| Formula | Space group | Functional | Result |
|---|---|---|---|
| Sr2ZnS3 | Pnma | DFT (PBEsol) | heat of formation -1.72 eV per atom |
| wurtzite ZnSe | - | a fit to the RPA's screening (on r2SCAN's bands) | screening wavenumber 1.23 Å⁻¹ |